DFT results

Q: What does r2SCAN+rVV10 give for the etch step (*O)SiF3 + HF(g) + NH3(g) → *OH + NH3(g) + SiF4(g) (HF breaking the last Si-O back bond, with NH3 as the proton's relay; once the site has reacted with 2 HF) on (101̄0) α-quartz SiO₂ bearing 7.6 vicinal OH groups per nm² (lateral cell size: 1.31 nm²) (remark: not checked against measurements)?
A: The energy of the separated products relative to the separated reactants is -0.07 eV, the ΔE on going from isolated reactants to isolated products at the preferred site among those tested is -0.25 eV and the E(adsorbed products) − E(separated reactants) is -1.25 eV.

Task: estimate the rev-vdW-DF2 result for the surface step Ni(PF₃)(ads) → Ni(ads) + PF₃(ads) on Ni₂Al₃(101̄1) with Al termination (remark: this method puts whole depositions too far uphill; an adsorbate has partly split).
Answer: reaction energy at infinite separation of the adsorbed species -0.16 eV